rev-vdW-DF2 gives the CH₃CH₂CH₂C adsorbate on a Si/Ti-terminated (131) slab of C54-type TiSi₂ (bulk axes a < b < c) a Bader charge on the adsorbate (net) of -1.80 e, a work function shift on adsorption at 1 adsorbate per 1.11 nm² of -0.53 eV and a highest harmonic vibrational frequency of the adsorbate of 3003 cm-1.